Computed values

ScAl2CNO (R-3m), As substituting for O, 1 in 8 | DFT-LDA (remark: doubtful: it includes the strain energy of another functional's geometry) | substitution energy 8.54 eV
ScBi3Sb2Te9 (P3m1), Pb substituting for Bi (site 3 of 3), 1 in 9 | vdW-DF3-opt2 (remark: doubtful: it includes the strain energy of another functional's geometry) | substitution energy -0.13 eV
LaNbO4 (I4_1/a), rhodium atom occupying a niobium lattice site, substituted fraction x = 1/8 | GGA-PBEsol | substitution energy 9.37 eV
AgAlO2 (P6_3/mmc), gold atom occupying an aluminum lattice site, substituted fraction x = 1/8 | DFT-LDA | substitution energy 10.01 eV
BeO (P42/mnm), Ge substituting for Be, 1 in 16 | GGA-PBEsol | substitution energy 6.69 eV
Ti5Mo5Ge3Si3 (Cm), Hf substituting for Ti (next to 2 Ge, 2 Mo, 3 Si and 4 Ti), 1 in 10 | MACE-MPA-0 (machine-learned potential) | substitution energy 0.12 eV
ilmenite-type O3SnZn (R-3), cobalt atom occupying a zinc lattice site, substituted fraction x = 1/8 | r²SCAN | substitution energy 1.03 eV
ClRb (R3m), cesium atom occupying a rubidium lattice site (site 1 of 2), substituted fraction x = 1/14 | BEEF-vdW (remark: doubtful: it includes the strain energy of another functional's geometry) | substitution energy 0.01 eV
Nb6PdV (I4/mmm), tungsten atom occupying a vanadium lattice site, substituted fraction x = 1/4 | PET-OMat-S (machine-learned potential) | substitution energy -0.06 eV
MgCuO2 (Cmme), Li substituting for Cu, 1 in 8 | r²SCAN | substitution energy -2.57 eV
AuK2P (Cmcm), selenium atom occupying a phosphorus lattice site, substituted fraction x = 1/8 | r²SCAN (remark: doubtful) | substitution energy -0.20 eV
Bi2O9Si3 (P6_3/m), strontium atom occupying a bismuth lattice site, substituted fraction x = 1/4 | r²SCAN | substitution energy -2.39 eV
Co2NiGa3 (P4/mmm), Cu substituting for Co, 1 in 8 | GGA-PBEsol | substitution energy 0.68 eV
GaScTa (P4/nmm), tin atom occupying a gallium lattice site, substituted fraction x = 1/8 | GGA-PBEsol | substitution energy -0.02 eV
TaSi2C3 (Cm), Hf substituting for Ta (site 2 of 2), 1 in 6 | optB88-vdW (remark: doubtful: it includes the strain energy of another functional's geometry) | substitution energy -0.81 eV
Ag2AsO6V (P-1), titanium atom occupying a vanadium lattice site, substituted fraction x = 1/4 | HSE | substitution energy -0.12 eV
S5SeZr3 (P1), bromine atom occupying a selenium lattice site, substituted fraction x = 1/4 | DFT-LDA (remark: doubtful: it includes the strain energy of another functional's geometry) | substitution energy -0.95 eV
A15 PdV3 (Pm-3n), arsenic atom occupying a palladium lattice site, substituted fraction x = 1/8 | GGA-PBEsol | substitution energy -1.58 eV
Ge3Nb2Ti3 (P6_3/mcm), hafnium atom occupying a titanium lattice site, substituted fraction x = 1/12 | PET-OMat-S (machine-learned potential) | substitution energy -0.11 eV
Cr2VW (P4/mmm), hafnium atom occupying a tungsten lattice site, substituted fraction x = 1/8 | r²SCAN | substitution energy 1.03 eV
CuFePt6 (P4/mmm), zinc atom occupying an iron lattice site, substituted fraction x = 1/4 | SevenNet-0 (machine-learned potential) | substitution energy -0.60 eV
AgPt2Sc (I4/mmm), tantalum atom occupying a scandium lattice site, substituted fraction x = 1/8 | SCAN+rVV10 (remark: doubtful: it includes the strain energy of another functional's geometry) | substitution energy 1.35 eV
K3Na3Nb8O35P5 (R32), fluorine atom occupying an oxygen lattice site (site 6 of 7), substituted fraction x = 1/35 | TM (remark: doubtful: it includes the strain energy of another functional's geometry) | substitution energy 0.76 eV
Zr6RhBi2 (P-62m), Ge substituting for Bi, 1 in 6 | PET-OMat-S (machine-learned potential) | substitution energy -0.95 eV